[r²SCAN] silver(I) permanganate (P2_1/c): shortest interatomic distance = 1.594 Å
[HSE] ZnMnF4 (P2_1/c) (remark: not the ground state): shortest interatomic distance = 2.041 Å
[r²SCAN] CaSc2Zn9 (C2/m): shortest interatomic distance = 2.568 Å
[r²SCAN] NiPt3Ta (C2/c): shortest interatomic distance = 2.704 Å